DFT results

Within BEEF-vdW on rev-vdW-DF2 geometries, an ordered monolayer of the thiol C4H10S (R-SH → RS* + ½ H2, R = butyl) on bare Ru(0001) (5.29 molecules per nm², 1 per cell) (remark: not checked against measurements) is found to have a reaction energy per molecule (from the uncoated surface and the gas, negative if favourable) of -1.98 eV and a work function of the uncoated surface of 5.23 eV.

Au at the Si position in β-Si3N4 (charge +1, spin 1, about C1 symmetry, nucleus: N with 2 Si at 1.76 to 1.77 Å and 1 Au at 1.94 Å, with the most spin) was studied in HSE06, where its isotropic ¹⁴N hyperfine coupling a equals 20.8 MHz, its axial ¹⁴N hyperfine coupling b (A∥ = a + 2b) equals 13.3 MHz, its net spin on the atom (in its Voronoi cell) equals 0.561 electrons, its net s spin on the atom (in its PAW sphere) equals 0.021 electrons and its net p spin on the atom (in its PAW sphere) equals 0.393 electrons.

A C atom (bonded to H, N and 2 C; C-N 1.46 Å, C-C 1.52 to 1.53 Å) of gaseous N,N'-diisopropylacetamidine (HiPr-amd) (gas phase, single molecule) was studied in r2SCAN on r2SCAN+rVV10 geometries, where its Bader charge of C (ground state) equals 0.44 e and its Bader charge of C (with the core hole, counting its charge) equals -0.71 e.

Within ωB97X-D3(BJ), gaseous MoCl2(NCMe) (name: (acetonitrile)dichloromolybdenum) is found to have a Mo-Cl distance (center to ligand) of 2.255 Å, a Mo-N distance of 1.947 Å, a Cl-Mo-Cl angle of 123 degrees and a Cl-Mo-N angle of 118 degrees.

a 0°-aligned WSe2/WSe2 bilayer (bottom layer AbA, top layer BcB) (under +4% biaxial strain, stacking listed bottom to top, anions in uppercase) was studied in optB86b-vdW (remark: not checked against measurements), where its valence band maximum relative to the vacuum above equals -5.032 eV and its conduction band minimum relative to the vacuum above equals -4.327 eV.

An O atom (bonded to 3 In and 1 Zn; 3.56 Å from the defect) at interstitial H (charge -1; as H on metal; nearest metals In at 1.8 Å, Zn at 1.8 Å, In at 2.8 Å, Zn at 2.8 Å and Zn at 3.0 Å) in amorphous InGaZnO_x (In/Ga/Zn molar ratio 3/1/2) was studied in r²SCAN (remark: such values missed their lab check; a learned potential made the glass; usually not the lowest form at this charge; includes a lasting rearrangement of the glass), where its quadrupole coupling C_Q of ¹⁷O equals 2.10 MHz and its field-gradient asymmetry η equals 0.75.

An O atom (bonded to 1 In, 1 Ga and 1 Zn; 1.95 Å from the defect) at interstitial H (charge +1; as a hydroxyl; nearest metals Ga at 2.3 Å, Zn at 2.4 Å, Ga at 2.7 Å, Zn at 2.9 Å and Ga at 3.6 Å) in amorphous InGaZnO_x (In/Ga/Zn molar ratio 1/1/2) was studied in r²SCAN (remark: not checked against measurements; a learned potential made the glass; without the cell's charged background, about 0.2 eV higher per unit of positive charge; with the core hole its sign may differ), where its initial-state O 1s binding-energy shift (relative to its element's mean in the defect-free film) equals -0.17 eV and its initial-state O 1s binding-energy shift (relative to the same atom without the defect) equals 0.19 eV.

One Ar atom in carbon-doped oxide (SiCOH) with two CH3 for every three Si (amorphous Si27C18O45H54 model) (at the minimum-energy site of one simulation cell, centre 2.9 Å from the closest atom of the guest-free glass, closest contact Ar···H = 3.01 Å) was studied in PBE0-D3(BJ) on r2SCAN+rVV10 geometries (remark: not checked against measurements; the glass is a bond-switching model), where its solution energy (from the free gas, negative if bound) equals -0.18 eV.